Na4HgSb2 in R-3m / r2SCAN with spin-orbit coupling / bandgap computed using r2SCAN with SOC: 0.80 eV
tetragonal sodium tetrachlorogallate in I-4 / r2SCAN+rVV10 / formation energy per atom: -1.65 eV per atom
monoclinic Li₂MoF₄ in C2/m / r2SCAN+U / formation energy per atom: -2.65 eV per atom
tetragonal BaPd₂P₂ in I4/mmm / DFT (r2SCAN) / hyperbolic window width ΔE: 0.00 eV / CIELAB chroma C*_ab: 19 / lightness in CIE L*a*b* colour space: 67 / a*: 2 / b*: 19 / lowest principal plasma energy: 2.54 eV
NiPdTe in Pnma / DFT (r2SCAN) / density: 9.74 g/cm3 / ΔE vs. competing phases: 28 meV per atom / atomization energy per atom: 3.91 eV per atom / N(E_F): 0.49 per eV per atom
BaYCuS3 in Cmcm / hybrid DFT (HSE06) / theoretical minimum direct band gap: 2.41 eV / density: 4.61 g/cm3 / ΔE vs. competing phases: -58 meV per atom
tetragonal Pt₂CuGa in P4/mmm / DFT (PBEsol) / formation energy per atom: -0.43 eV per atom
orthorhombic MnCoCuGe₂ in Pmma / DFT (r2SCAN) / V/N: 13.5 Å³ per atom
Ba5O4(O2) in Cm / DFT (r2SCAN) (remark: without LO-TO splitting) / highest-frequency Γ mode without LO–TO splitting: 934 cm^-1
triclinic SnMoO₃F₂ in P1 / r2SCAN with independent particles and HSE06's gap, where absorption reaches 1 per μm (remark: by direct transitions alone, 0.17 eV above the indirect gap) / threshold energy hν for an absorption coefficient of 1 per micron: 3.44 eV
tetragonal LaRePO in P4/nmm / DFT (r2SCAN) / V/N: 17.7 Å³ per atom
Li2Sr2MgTl5 in P4/mbm / DFT (r2SCAN) / net magnetic moment μ: 0.00 μB per atom
hexagonal K₃MoH₉ in P6₃/mmc / r2SCAN+rVV10 / net magnetic moment μ: 0.00 μB per atom
rhombohedral yttrium sulfide in R-3c / PET-OMat, quasi-harmonic to first order (on a structure that the potential relaxed and DFT didn't) / MLIP-predicted CLTE at T = 300 K, averaged over the three axes: 8.8 10⁻⁶/K / MLIP-predicted mean CLTE, 300 K to 1000 K: 9.4 10⁻⁶/K / MLIP-predicted mode-averaged Gruneisen parameter at T = 300 K: 1.20 / axial thermal expansivity along a at T = 300 K using a machine-learned force field: 8.5 10⁻⁶/K / coefficient of thermal expansion in the b direction at 300 K calculated with a machine learning interatomic potential: 8.5 10⁻⁶/K / thermal expansion coefficient along the c axis at 300 K from a machine-learned potential: 9.5 10⁻⁶/K
trigonal SnPBr in P3m1 / r2SCAN+rVV10 / formation energy per atom: -0.29 eV per atom
LiAgO in P-6m2 / hybrid DFT (HSE06) / theoretical band-gap energy: 0.82 eV
rhombohedral SnAs₄ in R-3m / rev-vdW-DF2 / formation energy per atom: 0.07 eV per atom
monoclinic ThB₂P₂O₁₀ in Cc / DFT (r2SCAN) / ε(0): 6.6
monoclinic LaOBr₂ in C2/m / hybrid DFT (HSE06) / theoretical band-gap energy: 3.15 eV
monoclinic RbTlSb₂Te₄ in P2/m / r2SCAN+rVV10 / formation energy per atom: -0.42 eV per atom
hexagonal NaSr₄ in P6₃/mmc / phonons alone in r2SCAN, at 300 K / r2SCAN electron mean free path at 300 K: 18.4 nm
hexagonal ZrBe₂ in P6/mmm / r2SCAN+rVV10, for the best-conducting or the mean polarisation / lowest plasmon energy (best-conducting or mean polarization): 5.87 eV
trigonal Cd₃Si₈C₈ in P3m1 / DFT (r2SCAN) / V/N: 12.1 Å³ per atom
triclinic NaSrAsTe₃ in P1 / r2SCAN+rVV10 / density: 4.67 g/cm3 / ΔE vs. competing phases: 63 meV per atom / atomization energy per atom: 3.19 eV per atom